Crystal, Symmetry, System, Theory, Remark, Result
"hydroxylated monoclinic HfO2(-111), with 2.3 terminal OH and 2.3 bridging OH per nm²", -, "N atom (in C12H30N4W; bonded to 2 C and W, and to Hf of the surface; N-C 1.47 to 1.48 Å, N-W 2.17 Å, N-surface Hf 2.47 Å) of reacted W(NtBu)2(NMe2)2 (turned into C12H31N4OW (with OH from the slab, on Hf and O)), coverage 0.57 per nm²", r2SCAN ΔSCF on r2SCAN+rVV10 geometries, not checked against measurements; other products may be lower, ΔEB(N 1s) w.r.t. N bonded to 2 C and W in gas-phase W(NtBu)2(NMe2)2 -0.34 eV; initial-state part of the N 1s shift (relative to N bonded to 2 C and W in gaseous W(NtBu)2(NMe2)2) 0.69 eV; final-state (screening) part of the N 1s shift (relative to N bonded to 2 C and W in gaseous W(NtBu)2(NMe2)2) -1.03 eV
gaseous Rh(SiH3)(CO)3, -, name: tricarbonyl(silyl)rhodium, G0W0@ωB97X-D3(BJ)//ωB97X-D3(BJ), not checked against measurements, "negative of the energy of occupied level 13 relative to vacuum, counted from the highest, degenerate levels grouped 19.5 eV; negative of the energy of occupied level 14 relative to vacuum, counted from the highest, degenerate levels grouped 19.8 eV; negative of the energy of occupied level 15 relative to vacuum, counted from the highest, degenerate levels grouped 35.5 eV"
Ge-N bond-breaking reaction in wet etching of an oxidized germanium nitride surface (modeled as the cluster GeF3-NHGe(OH)3) by aqueous HCl, -, "with 3 extra water molecules treated explicitly, 1 mol L⁻¹ preassembled etchant, via an associative pathway", PBE0-D3(BJ)/SMD//B3LYP-D4, "this method missed its lab check; in ωB97M-V/SMD it lies below a neighboring minimum, so is no barrier from that side", "ΔG_TS1 relative to the sum of the isolated reactants (Ge–Cl bond making, T = 25 °C) 16.7 kJ/mol; relative Gibbs energy of TS4 (hydrogen transfer, 25 °C, separated reactants taken as zero) -51.8 kJ/mol"
H-covered Ge(001)-2×1, -, "reaction BH3(g) + H* → BH2* + H2(g) (exchange with a surface group; the two bonds swap partners) at a surface Sn atom next to Ge, cell cross-section 2.56 nm² parallel to the surface", RPBE//r2SCAN+rVV10, not checked against measurements, "energy of adsorption before reaction, with negative values for bound states -0.76 eV; reaction energy from separated reactants to separated products 0.03 eV; energy of reaction from isolated reactants to adsorbed products, before any product desorbs 0.03 eV; energy required to desorb the gaseous product 0.00 eV"
amorphous Ga-Zn-O with Ga:Zn = 1:1, -, "O atom (bonded to 2 Ga and 1 Zn; to 2 Ga and 2 Zn without the defect; 2.78 Å from the defect) at an O vacancy (charge 0; the missing O was bonded to 1 Ga and 2 Zn; nearest metals Zn at 1.4 Å, Ga at 1.7 Å, Zn at 1.9 Å, Ga at 3.1 Å and Ga at 3.4 Å)", DFT-r2SCAN, not checked against measurements; a learned potential made the glass; with the core hole its sign may differ, "initial-state O 1s binding energy relative to the average for oxygen in the defect-free film -0.14 eV; O 1s BE shift (initial state only, same atom, defective minus pristine) -0.24 eV"
amorphous In-Ga-O with In:Ga = 2:1, -, "O atom (neighbours In at 2.03 Å (which has 5 O), In at 2.07 Å (6 O), In at 2.10 Å (6 O)), defect-free quenched configuration #4, spectral broadening 1 eV, measured ZnO peak used as the energy calibration standard", LAK with a full core hole on r2SCAN geometries, such values missed their lab check; a learned potential made the glass, oxygen K-edge XAS onset (0.25 Mb cross-section threshold) 531.38 eV; center of mass of the O K-edge XAS spectrum between 528 and 548 eV 538.28 eV; 1st peak energy in O K-XANES (of 3 peaks) 532.7 eV; photon energy of O K-edge absorption peak 2 of 3 539.3 eV; energy of the 3rd of 3 peaks in the O K-edge XAS spectrum 541.1 eV
ordered Hf0.5Zr0.5O2, Pc, "magnesium–silicon defect pair (Mg_Hf–Si_Hf), polar orthorhombic phase, Hf and Zr in alternate (001) planes, charge -1, spin 1/2, about C1 symmetry, nucleus: Hf with 7 O at 2.08 to 2.22 Å, 3.51 Å from the atom with the most spin", PBEsol on HSE06 geometries, this charge is never the stable one; the isotropic part lacks core polarization, isotropic hyperfine coupling constant of ¹⁷⁷Hf -8.10 MHz; dipolar ¹⁷⁷Hf hyperfine coupling constant T (A∥ = a_iso + 2T) 0.17 MHz
4H-SiC, -, "beryllium–titanium defect pair (Be_Si–Ti_Si), on a hexagonal Si lattice site and a quasi-cubic Si lattice site, respectively, total spin moment 2 μB in the 0 charge state and 1 μB in the -1 charge state", HISS, the spin is unsure; this method missed its lab check, (0/-) defect level above the top of the valence band 0.58 eV; (0/-) defect level below the bottom of the conduction band 3.10 eV
bare W(110) surface, -, "O atom (bonded to C, and to 2 W of the surface) of intact adsorbed RuCpEt(CO)2, coverage = 0.88/nm2", PBEsol ΔSCF on r2SCAN+rVV10 geometries, not checked against measurements, "core-level O 1s binding-energy shift (relative to O bonded to C in gaseous RuCpEt(CO)2, after adding the adsorbate-free surface's work function) -2.20 eV"
amorphous In-Ga oxide (In:Ga = 1:5), -, "O atom (bonded to 1 In and 2 Ga; 3.51 Å from the defect) at an O vacancy (charge +2; the missing O was bonded to 3 Ga; nearest metals Ga at 1.7 Å, Ga at 2.1 Å, Ga at 2.2 Å, Ga at 2.5 Å and Ga at 3.3 Å)", LAK on r2SCAN geometries, "such values missed their lab check; a learned potential made the glass; the sign means little, as η is near 1", NQCC C_Q for ¹⁷O -4.27 MHz
a shorted capacitor of polar (Pca21) Hf0.5Zr0.5O2 (001) between O-ended RuO2(100) electrodes, -, "8 cation planes thick, ordered alloy, rutile RuO2 strained to fit the film, abrupt single-domain model, polarization counted from cubic fluorite, with 1/2 O added and 1/2 H added for each outermost cation at its top interface, polarized toward the top interface", r2SCAN+rVV10, not checked against measurements; sensitive to spin, out-of-plane electric field E_film (negative if opposed to the polarization P) 0.8 MV/cm
regular Al-O bond adjacent to the Al2O3/4H-SiC(0001) interface, -, "1.3 Å into the amorphous Al2O3 from interface 1, the Si face, (0001), of 4H-SiC against Al2O3, total charge 0, reaction: Al-O + H2O → Al-OH + H-O", DFT-HSE06, one path at one site in one model; an end point may not be fully relaxed; not checked against measurements, relative energy of the initial state (zero: separated neutral site and H2O gas molecule) -0.17 eV; final-state energy relative to the isolated neutral site and gas-phase H2O 0.90 eV
wurtzite AlN, P63mc, "Be on Al's site next to Be on Al's site, in its lowest form at each charge", DD-r2SCAN, not checked against measurements, "minimum eigenvalue of the elastic dipole tensor P(q = -1), electron chemical potential at the VBM (positive for a defect that expands the host) -10.6 eV; intermediate principal double-force moment of the defect (elastic dipole, positive = expansive), charge -1, Fermi level at the top of the valence band -6.1 eV; largest principal value of the elastic dipole tensor in charge state -1 with the Fermi level at the VBM (positive for lattice expansion) -5.9 eV"
"Si0.5Ge0.5(100), with OH on each dimer's Si and H on its Ge, on alternate sides of the row", -, "band of the O-H stretch of hydrogen-bonded OH bonded to Si (2 modes per cell) at the reacting site after the step O-H* + MoO2Cl2 → O-MoO2Cl* + HCl, cell covering 1.2 square nanometres", rev-vdW-DF2, not checked against measurements; one random arrangement of the alloy; the product may have lower forms, infrared band strength per cell for out-of-plane polarisation 38 km/mol
2H-MoSe2 (P63/mmc) with P on 2.08% of the Se sites (6.7×10²⁰ cm⁻³), -, "bulk layered crystal, periodic array of neutral dopants, at the undoped r2SCAN+rVV10 lattice, no spin-orbit coupling", HSE06 on r2SCAN+rVV10 geometries, this method missed its lab check; the sampled k-points may miss some valleys, optical effective mass of the undoped host with the same number of holes in a jellium background 0.884 m_0; unscreened intraband plasma energy ħω_p of the undoped host cell charged with an equal number of holes in jellium 1.02 eV
"SiH2Cl2 adsorbed on (111)-oriented, Ni/Si-terminated NiSi after predeposition of 7.8 Ni atoms per nm²", -, 1.16 nm² of surface per periodic cell, r2SCAN+rVV10//rev-vdW-DF2, the same calculation in rev-vdW-DF2 missed its lab check on clean surfaces; a pose with a barely broken bond is lower; an adsorbed state may be short-lived; it may split as it lands, adsorption energy E_ads (negative = bound) -2.22 eV
a-SiO2 (4.1 OH/nm²), -, "etch step (*O)3SiF + CF4(g) → (*O)2SiF2 + *OCF3 (CF4 breaking the Si-O back bond), 1.45 nm² slab cell, reaction at the Si with starting bonds of 1.58 Å to F and 1.60, 1.61 and 1.63 Å to O, of which the 1.63 Å one is cleaved", transition-state theory on HSE06-D3(BJ)//r2SCAN+rVV10 with a ωB97M-V cluster correction, "r2SCAN+rVV10 missed its lab check on barriers; one patch of a glass that a learned potential made; one site of one small amorphous model; the reference surface relaxed to a lower form; the surface is metastable, as it has a lower form", log10(r/s⁻¹) for barrier crossing per vacant site from the gas at 1 Torr and 25 °C -48.1; log10(r/s⁻¹) for barrier crossing per vacant site from the gas at 1 Torr and 250 °C -26.5; log10(r/s⁻¹) for barrier crossing per vacant site from the gas at 1 Torr and 600 °C -14.8; log10 of the rate constant in s⁻¹ for reaction from the adsorbed state at 25 °C -41.9; log10 of the rate constant in s⁻¹ for reaction from the adsorbed state at 250 °C -18.8; log10 of the rate constant in s⁻¹ for reaction from the adsorbed state at 600 °C -6.5
"the aqueous conversion of [WO2(C2H4NO2)(OH)2]⁻ (distorted octahedral, singlet, ligand bound by 1 O on N and 1 carbonyl O, protonated at amide N) to [WO3(C2H4NO2)]⁻ (trigonal bipyramidal, singlet, ligand bound by 1 O on N and 1 carbonyl O, protonated at amide N)", -, "balanced by liquid water; ligand, in any protonation state: acetohydroxamate", LC-ωPBE-D3(BJ)/SMD//B3LYP-D4 with no outer waters, not checked against measurements, standard Gibbs energy change at 25 °C 2.5 kJ/mol
clean iridium (111) surface, -, "ordered monolayer of the alkyne C8H6 (R-C≡CH → RCC* + ½ H2, R = phenyl), grafting density 3.93 molecules/nm², 2 per simulation cell", rev-vdW-DF2, this kind of calculation missed its lab check; such changes were mostly too negative, work function change upon coating -2.32 eV
product complex for the gas-phase abstraction reaction RuCl2(CO)3 + CH3 → RuCl(CO)3 + CH3Cl, -, doublet state, PW6B95-D3(BJ)//ωB97X-D3(BJ), not checked against measurements, enthalpy relative to the separated reactants at 298 K -106.7 kJ/mol
ZB GaAs, -, "arsenic–oxygen defect pair (As_Ga–O_As), charge 0, spin 1/2, about C3v symmetry, nucleus: Ga with 4 As at 2.45 to 2.46 Å, 11.96 Å from the atom with the most spin, mean of 3 alike", DFT-HSE06, "this charge is never the stable one; the cell is far too small for this state; rough, as it's sensitive to the k-mesh; the isotropic part lacks core polarization", isotropic hyperfine parameter a(⁶⁹Ga) 56.9 MHz; Ga-69 dipolar hyperfine constant A_dip (A∥ = A_iso + 2A_dip) 0.54 MHz
a-In–Ga–Zn–O with cation ratio In:Ga:Zn = 3:2:1, -, "In atom (bonded to 6 O; 3.80 Å from the defect) at an O vacancy holding two H (charge +2; as one H on metal and a hydroxyl; the missing O was bonded to 2 In and 1 Ga; nearest metals In at 2.0 Å, In at 2.1 Å, Ga at 2.8 Å, Ga at 3.0 Å and Ga at 3.4 Å)", HSE06 on r2SCAN geometries, "such values missed their lab check, which had only other elements; a learned potential made the glass", indium-115 quadrupolar coupling C_Q -132 MHz
interstitial H in amorphous In-Ga-Sn-O with an In:Ga:Sn atomic ratio of 4:1:1, -, -, r2SCAN + transition-state theory, "a learned potential made the glass; the activation energy is too high, to judge by measurements on In-Ga-Zn oxides", "inter-sample standard deviation of the diffusivity activation energy, charge state +1, between 100 and 400 °C 0.11 eV"
reaction Mo((CH3)3CN)2Cl2* → Mo((CH3)3CN)2Cl* + Cl* on Mo(110) precovered with 14.3 Zn per nm², -, 1.75 nm² of surface per periodic cell, RPBE//rev-vdW-DF2, "an adsorbed state may be short-lived; the reactant is unbound in this method, so this means little; the top lies below the separated reactants or products", activation barrier relative to the adsorbed reactant -0.02 eV